Zn4CsP3 in P4/mmm, temperature: 300 / Boltzmann equation in PET-MAD, on a structure that the potential relaxed and DFT didn't / κ$_C$/(κ$_P$ + κ$_C$) at 300 K (phonon BTE, ML potential) 9.65 % / relative weight of the four-phonon channel in the scattering of phonons that carry heat, from MLIP-based Boltzmann transport at 300 K 8.9 % / thermal-conductivity-weighted median phonon mean free path at 300 K from the BTE with a machine-learning interatomic potential 9.3 nm / lattice thermal conductivity κ$_a$ at 300 K (Boltzmann transport, ML potential) 2.01 W/(m K) / κ$_L$ along b at 300 K (BTE, MLIP) 2.01 W/(m K) / lattice thermal conductivity κ$_L$ in the c direction at 300 K from the phonon BTE with a machine learning interatomic potential 0.80 W/(m K)
CuIn2S3I in Cm, temperature: 300 / Boltzmann equation in PET-MAD, on a structure that the potential relaxed and DFT didn't / κ$_C$/(κ$_P$ + κ$_C$) at 300 K (phonon BTE, ML potential) 1.52 % / relative weight of the four-phonon channel in the scattering of phonons that carry heat, from MLIP-based Boltzmann transport at 300 K 14.5 % / thermal-conductivity-weighted median phonon mean free path at 300 K from the BTE with a machine-learning interatomic potential 54.3 nm / lattice thermal conductivity κ$_a$ at 300 K (Boltzmann transport, ML potential) 3.20 W/(m K) / κ$_L$ along b at 300 K (BTE, MLIP) 5.65 W/(m K) / lattice thermal conductivity κ$_L$ in the c direction at 300 K from the phonon BTE with a machine learning interatomic potential 3.02 W/(m K)
GaRhF$_6$ in R-3, temperature: 300 / Boltzmann equation in PET-MAD, on a structure that the potential relaxed and DFT didn't / κ$_C$/(κ$_P$ + κ$_C$) at 300 K (phonon BTE, ML potential) 2.00 % / relative weight of the four-phonon channel in the scattering of phonons that carry heat, from MLIP-based Boltzmann transport at 300 K 7.0 % / thermal-conductivity-weighted median phonon mean free path at 300 K from the BTE with a machine-learning interatomic potential 42.2 nm / lattice thermal conductivity κ$_a$ at 300 K (Boltzmann transport, ML potential) 14.45 W/(m K) / κ$_L$ along b at 300 K (BTE, MLIP) 14.45 W/(m K) / lattice thermal conductivity κ$_L$ in the c direction at 300 K from the phonon BTE with a machine learning interatomic potential 20.21 W/(m K)
CdInSbTe in R3m, temperature: 300 / Boltzmann equation in PET-MAD, on a structure that the potential relaxed and DFT didn't / κ$_C$/(κ$_P$ + κ$_C$) at 300 K (phonon BTE, ML potential) 1.04 % / relative weight of the four-phonon channel in the scattering of phonons that carry heat, from MLIP-based Boltzmann transport at 300 K 20.9 % / thermal-conductivity-weighted median phonon mean free path at 300 K from the BTE with a machine-learning interatomic potential 138.3 nm / lattice thermal conductivity κ$_a$ at 300 K (Boltzmann transport, ML potential) 6.05 W/(m K) / κ$_L$ along b at 300 K (BTE, MLIP) 6.05 W/(m K) / lattice thermal conductivity κ$_L$ in the c direction at 300 K from the phonon BTE with a machine learning interatomic potential 5.67 W/(m K)
In2SnTe in I-42d, temperature: 300 / Boltzmann equation in PET-MAD, on a structure that the potential relaxed and DFT didn't / κ$_C$/(κ$_P$ + κ$_C$) at 300 K (phonon BTE, ML potential) 1.62 % / relative weight of the four-phonon channel in the scattering of phonons that carry heat, from MLIP-based Boltzmann transport at 300 K 15.5 % / thermal-conductivity-weighted median phonon mean free path at 300 K from the BTE with a machine-learning interatomic potential 139.3 nm / lattice thermal conductivity κ$_a$ at 300 K (Boltzmann transport, ML potential) 5.53 W/(m K) / κ$_L$ along b at 300 K (BTE, MLIP) 5.53 W/(m K) / lattice thermal conductivity κ$_L$ in the c direction at 300 K from the phonon BTE with a machine learning interatomic potential 5.37 W/(m K)